Calculated properties

Crystal  Symmetry  System  Theory  Remark  Result
amorphous In-Zn oxide (In:Zn = 2:1)  -  O atom (neighbours Zn at 1.97 Å (which has 4 O), In at 2.11 Å (4 O), In at 2.17 Å (6 O); 2.33 Å from the defect) at an O vacancy (charge +2; the missing O was bonded to 3 In and 1 Zn; nearest metals In at 2.1 Å, In at 2.2 Å, Zn at 2.3 Å, In at 2.7 Å and Zn at 3.2 Å)  LAK with a full core hole on r²SCAN geometries  such values missed their lab check; a learned potential made the glass; includes a lasting rearrangement of the glass  shift in the O K-edge absorption threshold with respect to the same atom without the defect -0.28 eV; O K-edge NEXAFS centroid shift referenced to the same atom without the defect -0.75 eV
HfN (hafnium nitride)  Fm-3m, #225  interstitial Nb (Nb_i) diffusion  optB86b-vdW on r²SCAN geometries  not checked against measurements  migration energy for three-dimensional diffusion 1.46 eV; formation energy of the highest transition state for Nb migration, referenced to bulk Nb 12.52 eV
vapor-phase oxidative addition (OA) step NiCl2 + CH3CH2I → Ni(C2H5)Cl2I  -  -  PBE0-D3(BJ)//ωB97X-D3(BJ)  the same calculation in ωB97M-V missed its lab check on activation energies; backside and radical paths weren't searched  H(TS) − H(separated reactants) at 298 K on the triplet (S = 1) surface 84.5 kJ mol⁻¹
one N atom on free-standing monolayer h-BN with a four-atom hole (one B and its three neighbours)  -  where it lands  r²SCAN+rVV10  -  harmonic wavenumber ν̃ of the highest-frequency guest mode (rigid membrane) 1073 cm^-1; harmonic frequency of the adsorbate's 2nd highest mode (frozen substrate) 626 cm^-1; 3rd largest harmonic wavenumber from the guest-only partial Hessian (sheet fixed) 277 cm^-1
C2H5 on (131)-oriented C54 TiSi2 with a mixed Si/Ti terminating layer (crystal axes chosen so that a < b < c)  -  -  RPBE//rev-vdW-DF2  the same calculation in rev-vdW-DF2 missed its lab check  ΔE_f [CH4(g)/H2(g) reference] 1.40 eV
TiTaN2  I41/amd, #141  Si incorporated on the N sublattice (Si_N), an ordered alloy  optB86b-vdW on r²SCAN geometries  not checked against measurements  solution energy of Si relative to bulk Si and N2 6.22 eV
gaseous AlMe(O2CH)  -  name: (formato)(methyl)aluminium  binary-encounter-Bethe (BEB) theory on G0W0 levels//ωB97X-D3(BJ)  not checked against measurements  electron-impact total ionization cross section (TICS) at 8 eV 0.0627 Å²; electron-impact total ionization cross section (TICS) at 10 eV 0.430 Å²; electron-impact total ionization cross section (TICS) at 12 eV 0.838 Å²; electron-impact total ionization cross section (TICS) at 15 eV 1.92 Å²; electron-impact total ionization cross section (TICS) at 20 eV 4.26 Å²; electron-impact total ionization cross section (TICS) at 30 eV 7.71 Å²
tetragonal (P42/nmc) Hf0.5Zr0.5O2 with Al on 6.25% of the cation sites and F on 3.12% of the anion sites  -  stress-free, one quasi-random Hf15Zr15Al2O62F2 cell  LDA  not checked against measurements  mean optical dielectric constant 5.20
Si2H6* → SiH3SiH2* + H* on I-precovered, Si-terminated NbSi2(10-12) (5.2 I/nm²)  -  1.53 nm² cell  harmonic transition-state theory on r²SCAN+rVV10//rev-vdW-DF2  the same calculation in rev-vdW-DF2 missed its lab check on clean surfaces' barriers; the layer rearranges into a higher form than its reference, and a lower one may exist; no saddle, as the path falls straight to the products  base-10 logarithm of the per-site reverse rate constant in s⁻¹ at 300 °C and unit coverages 7.0
TiN(111), with a full layer of O in the places of the next N, and H on one O in three  -  band of the antisymmetric Ti-O stretch of OH bonded to three Ti (mixed with the antisymmetric Ti-O stretch of O bonded to Mo and three Ti; 5 modes per cell) at the reacting site after the step O-H* + MoO2Cl2 → O-MoO2Cl* + HCl, 0.9 nm² cell  rev-vdW-DF2  such values missed their lab check in r2SCAN+rVV10; an idealized termination; the product may have lower forms; less sure, as it couples to atoms that were held  mean harmonic wavenumber weighted by IR intensity 354 cm^-1
aqueous conversion of [Hf(C6H10NO4)(OH)(H2O)2] (pentagonal bipyramidal, singlet, ligand bound by 2 alcohol O, 1 amine N and 1 carboxyl O) to [Hf(C6H11NO4)(OH)2] (octahedral, singlet, ligand bound by 1 alcohol O, 1 alcohol OH, 1 amine N and 1 carboxyl O, protonated at coordinated alcohol O)  -  balanced by liquid water; ligand, in any protonation state: bicinate  ωB97M-V/SMD//B3LYP-D4 with 12 explicit outer waters and a learned potential's vibrations  not checked against measurements; unsure by about 10 kJ/mol  standard-state Gibbs free energy change (25 °C) 37.0 kJ mol⁻¹
amorphous Si3N4 with 4.3 F and 4.3 NH per nm²  -  F atom (in F5W; bonded to W; one of 5 alike) of reacted WF6 (split into F5W (on N) and F (on Si)), coverage 0.86 per nm²  PBEsol ΔSCF on r²SCAN+rVV10 geometries  its lab check passed, but had no case like this; one small patch, and a learned potential made the glass; the surface is metastable, as it has a lower form; other products may be lower; less sure, as electrons probably drifted into a level that the hole pulls down  F 1s binding energy (referenced to the vacuum level of the adsorbate-free surface, calibrated to one measured line) 690.68 eV
MgZnO2  Pmc21  Au on Zn's site, an ordered alloy  r²SCAN with HSE06 band edges  this method missed its lab check  maximum stable charge state 2 e; lowest stable net charge -1 e
Ru2Si  Pnma, #62  free-standing 0.61 nm diameter [010] nanowire, 9 atoms per repeat, as Ru6Si3  RPBE on rescaled r²SCAN geometries  this method missed its lab check on elements' work functions  work function Φ 4.15 eV
CH3I* on Si-terminated HfSi(210) (cell axes b < c < a)  -  -  r²SCAN+rVV10//rev-vdW-DF2  the same calculation in rev-vdW-DF2 missed its lab check on binding energies  free energy of adsorption with harmonic vibrational contributions at 200 °C and 10 Pa 0.09 eV; free energy of adsorption with harmonic vibrational contributions at 300 °C and 10 Pa 0.31 eV; free energy of adsorption with harmonic vibrational contributions at 400 °C and 10 Pa 0.53 eV
zincite (zinc oxide)  -  N-S pair (N_O–S_O), charge 0, spin 1/2, about Cs symmetry  DD-PBE0 on HSE06 geometries  -  integrated spin density summed over all N sites 0.67 electrons; integrated spin density summed over all O sites 0.10 electrons; integrated spin density summed over all S sites 0.11 electrons; integrated spin density summed over all Zn sites 0.12 electrons